First-principles data

When polar orthorhombic (Pca21) ZrO2 with Co on 3.12% of the cation sites and compensating vacancies on 1.56% of the O sites (stress-free, one quasi-random Zr31CoO63 cell, single domain, axis 1 the long one and 3 along the polarization as counted from fluorite) is calculated with r2SCAN (remark: not checked against measurements), the C44 is 79 GPa, the C55 is 73 GPa and the C66 is 110 GPa.
We ran rev-vdW-DF2 on cyclo[CH2CHCHCHCHCH] adsorbed on Mo/N-terminated β-Mo2N(001) (remark: this method missed its lab check) and found that its E_form using CH4 gas and H2 gas as references is 4.04 eV.
We ran PBEsol on the band of the bend of SiH bonded to three Si (2 modes per cell) at the reacting site after the step GeH4(g) → GeH3* + H* (at an adatom and the nearest rest atom (bare Si and bare Si)) on clean Si(111)-2×2 with adatoms (1.5 nm² cell) (remark: the product may have lower forms) and found that its intensity-weighted mean harmonic frequency is 592 1/cm.
When a shorted capacitor of wurtzite AlN (0001) between LaO-ended LaNiO3(001) electrodes (8 cation planes thick, cubic perovskite LaNiO3 strained to fit the film, abrupt single-domain model) is calculated with LDA on r²SCAN+rVV10 geometries (remark: the same calculation in HSE06 missed its lab check; an electrode reconstructed; a band edge is near the Fermi level in r2SCAN+rVV10, so carriers may spill into the film), the electron Schottky barrier height with polarization pointing away from the interface is 4.11 eV, the n-type Schottky barrier with polarisation pointing towards the interface is 0.12 eV, the p-type Schottky barrier with polarisation pointing away from the interface is 0.05 eV and the Schottky barrier for holes Φ_Bp (P toward the contact) is 4.05 eV.
When an O atom (bonded to 3 In and 1 Zn at 1.91 to 2.27 Å) in InGaZnO4 in the amorphous phase (defect-free, quenched sample 4) is calculated with r²SCAN with semicore states (remark: such values missed their lab check; a learned potential made the glass), the nuclear quadrupole coupling constant C_Q of ¹⁷O is 2.38 MHz.
When the reaction O-H* + Ru(EtCp)2 → O-Ru(EtCp)* + EtCpH (Ru(EtCp)2 = bis(ethylcyclopentadienyl)ruthenium) on wurtzite CoO(0001) with 5.7 bridging OH per nm² (a model of native cobalt oxide) (1.40 nm² cell, gas at 10 Pa) is calculated with transition-state theory on optB88-vdW//r²SCAN+rVV10 (remark: r2SCAN+rVV10 missed its lab check on sticking probabilities; this method nearly closes the oxide's gap), the lg(k/s⁻¹) for the reaction starting from the adsorbed state, 250 °C is -2.6.
When As on Ga's site in wurtzite GaN in P63mc is calculated with r2SCAN (remark: this charge state isn't settled), the Bader charge of the As atom in charge state +2 is 2.23 e and the Bader charge of the As atom in charge state 0 is 1.33 e.
When one V atom on free-standing pristine monolayer 1H-WS2 is calculated with r²SCAN+rVV10 (remark: this method missed its lab check), the transition-state energy relative to the isolated atom, for passage through the sheet is 1.20 eV and the saddle-point energy for V permeation through the sheet, relative to bulk V is 6.11 eV.
When TiO2:In,F (rutile, 2 In_Ti + 2 F_O in 8 f.u.) (lowest arrangement found, stress-free, space group Amm2, the ideal rutile cell's axes a ≤ b, single domain at 0 K and fixed strain) is calculated with PBEsol (remark: the same calculation in r2SCAN+rVV10 missed its lab check; undoped rutile TiO2 comes out much too soft), the Tr(ε_static)/3 is 55.6, the static κ along the a axis is 63.0, the static relative permittivity along the b axis is 63.0 and the ε_c(0) is 40.8.
We ran HSE06 (partly with r²SCAN force constants) + T-matrix and Boltzmann transport on the magnesium interstitial (Mg_i) in zincblende Ge0.5Si0.5 in F-43m, no. 216 (ordered model, charge +2, no free-carrier scattering, 1e20 defects/cm³) (remark: the same calculation in r2SCAN missed its lab check on dopants that give free carriers; the real, disordered material conducts heat much less well) and found that its decrease in the lattice contribution to the thermal conductivity at 300 K is 33 % and its added lattice thermal resistivity Δ(1/κ_L) at 300 K is 3.8 m K/kW.
When adsorbed O2 on Ni(111) is calculated with r²SCAN+rVV10//rev-vdW-DF2 (remark: the same calculation in rev-vdW-DF2 missed its lab check), the surface binding energy of the adsorbate, E_b (negative if bound) is -1.82 eV and the E_form using H2O gas and H2 gas as references is 3.14 eV.
We ran HISS on H interstitial in amorphous Ga-Zn-O (Ga:Zn = 1:2) (mean over samples) (remark: a learned potential made the glass; not checked against measurements) and found that its (+1/-1) transition level below the conduction band minimum (most stable site for each charge state, hydride only for charge -1) is -0.09 eV and its defect level +1/-1 below E_C (positive = below the CBM), with each charge state at its minimum-energy site is -0.08 eV.